DFT results

With DD-r²SCANH, we obtain for Na3Sc2V3O12 (Ia-3d) an Eg^dir − Eg (DD-r2SCANH) of 0.00 eV.
Calculations on NaCu3TiS4 (P-43m, #215) with DD-r²SCANH with spin-orbit coupling yield an Eg^dir − Eg (DD-r2SCANH) of 0.44 eV.
With DD-r²SCANH, we obtain for alpha-sodium aluminate an Eg^dir − Eg (DD-r2SCANH) of 0.00 eV.
Calculations on Si2O3(SO4) (C2, #5) with DD-r²SCANH yield an Eg^dir − Eg (DD-r2SCANH) of 0.09 eV.
With DD-r²SCANH, we obtain for jervisite (NaScSi2O6) an Eg^dir − Eg (DD-r2SCANH) of 0.04 eV.
Calculations on Pt2HfO6 (P-31m, #162) with DD-r²SCANH with spin-orbit coupling yield an Eg^dir − Eg (DD-r2SCANH) of 0.00 eV.
With DD-r²SCANH with spin-orbit coupling, we obtain for NaGaTe2 (I-42d, #122) an Eg^dir − Eg (DD-r2SCANH) of 0.00 eV.
Calculations on barium tetrafluoroberyllate (I41/a, #88) with DD-r²SCANH with spin-orbit coupling yield an Eg^dir − Eg (DD-r2SCANH) of 0.09 eV.
With DD-r²SCANH with spin-orbit coupling, we obtain for KTP-type potassium germanyl phosphate an Eg^dir − Eg (DD-r2SCANH) of 0.00 eV.
With DD-r²SCANH with spin-orbit coupling, we obtain for potassium tetrafluoroaurate (Cc, #9) an Eg^dir − Eg (DD-r2SCANH) of 0.00 eV.
Calculations on Rb3Bi2Br9 (P1, #1) with DD-r²SCANH with spin-orbit coupling yield an Eg^dir − Eg (DD-r2SCANH) of 0.05 eV.
Calculations on LuAlCl6 (R3) with DD-r²SCANH with spin-orbit coupling yield an Eg^dir − Eg (DD-r2SCANH) of 0.10 eV.
With DD-r²SCANH with spin-orbit coupling, we obtain for Li5Cu3S4 (P-43m, #215) an Eg^dir − Eg (DD-r2SCANH) of 0.00 eV.
With DD-r²SCANH, we obtain for ScB2CO6 (P1, #1) an Eg^dir − Eg (DD-r2SCANH) of 0.03 eV.
With DD-r²SCANH with spin-orbit coupling, we obtain for SrCdPF (P4/nmm, #129) an Eg^dir − Eg (DD-r2SCANH) of 0.00 eV.
Calculations on TiGe2O6 (P42/mnm) with DD-r²SCANH with spin-orbit coupling yield an Eg^dir − Eg (DD-r2SCANH) of 0.00 eV.